First-principles data

diffusion of the interstitial H along the coincidence interface of tetragonal MoSi2(110) with two sheets of graphene, 4:13 surface unit cell match, twist angle 13.9°, graphene strain 2.1% and 1.8%; RPBE+D4 (remark: the same calculation in r2SCAN missed its lab check; an idealized interface); segregation energy from the same defect in bulk MoSi2 (negative if bound): -1.04 eV
diffusion of the Si self-interstitial along the coincidence interface of tetragonal MoSi2(110) with Ti(0001), 4:9 coincidence cell, rotation angle 0.1°, Ti strained by 2.8% and 2.5%; DFT (r2SCAN) (remark: this method missed its lab check; an idealized interface; metastable, as the host can rebuild around the defect; the defect probably lies lower away from the interface); segregation energy from the same defect in bulk MoSi2 (negative if bound): -4.40 eV
diffusion of the interstitial N along the (211) twin boundary in C11b MoSi2; DFT (r2SCAN) (remark: not checked against measurements); segregation energy from the same defect in bulk MoSi2 (negative if bound): -2.37 eV
diffusion of the pair of substitutional Al and a vacancy on Si sites along the coincidence interface of tetragonal MoSi2(110) with Ti-terminated TiN(111), lattices matched 4:9 by surface cells, in-plane rotation 0.1°, TiN lattice strained to fit by 0.9% and 0.6%; DFT-PBEsol (remark: the same calculation in r2SCAN missed its lab check; an idealized interface); segregation energy from the same defect in bulk MoSi2 (negative if bound): -0.75 eV
diffusion of the interstitial O along the coincidence interface of tetragonal MoSi2(110) with Si-terminated 3C-SiC(111), lattices matched 4:9 by surface cells, in-plane rotation 0.1°, SiC lattice strained to fit by -2% and -2.3%; DFT (r2SCAN) (remark: this method missed its lab check; an idealized interface); segregation energy from the same defect in bulk MoSi2 (negative if bound): -4.56 eV